HSE06 run on tetragonal Li2TlCa4InO8 (P4mm, no. 99) finished: calculated band gap = 1.50 eV
r2SCAN run on orthorhombic ordered OsSn0.5Si1.5 (C2221, no. 20), (221)-oriented surface (remark: may be polar) finished: surface energy = 1.37 J/m2
r2SCAN run on Nb2Co12P7 (P-6) finished: shear modulus = 111 GPa, Young's modulus = 288 GPa
r2SCAN+rVV10 run on monoclinic Cu(BF4)F2 (C2/m, no. 12) finished: density = 3.47 g/cm³, energy above competing phases = 25 meV/atom, cohesive energy = 4.30 eV/atom
HSE06+D3 run on orthorhombic mercuric iodide (Ibam, no. 72) finished: formation energy = -0.32 eV/atom; vs measured: HgI2 (red, P42/nmc): formation enthalpy = -105 kJ/mol, or -0.363 eV/atom (298.15 K)
r2SCAN run on tetragonal Ba2Gd5Sb5Te2 (I4/mmm, no. 139) finished: formation energy = -1.47 eV/atom
r2SCAN run on Co3Ni2Pt (C2) finished: volume = 11.6 Å³/atom
r2SCAN run on hexagonal GdSc3S6 (P63/m, no. 176) finished: bulk modulus = 74 GPa
r2SCAN run on monoclinic Ir2Ga (Pm, no. 6) finished: formation energy = -0.26 eV/atom
the RPA on two polymorphs (on r2SCAN's orbitals) run on LaNbO4 (I41/amd) finished: energy above the other structure by the RPA = 95 meV per atom
a learned potential, on a structure that the potential relaxed and DFT didn't run on tetragonal Mg2Zr7O2N7 (I4/mmm, no. 139) finished: volume by a learned potential, on a structure that it relaxed and DFT didn't = 11.44 Å³ per atom, formation energy by a learned potential, on a structure that it relaxed and DFT didn't = -2.116 eV per atom, energy above rivals by a learned potential, on a structure that it relaxed and DFT didn't = 65 meV per atom
r2SCAN run on TlInP2 (I-42d) finished: net magnetic moment = 0.00 μB/atom